Calculated properties

SevenNet-0 (machine-learned potential) predicts that LaY4P5 in #166 (remark: without LO-TO splitting) has a highest zone-center phonon of 299 cm-1.
PBE gives antifluorite Na2S in #225 ((001) biaxial strain, ε = -0.5%) (remark: without LO-TO splitting) a highest zone-center phonon of 203 cm-1.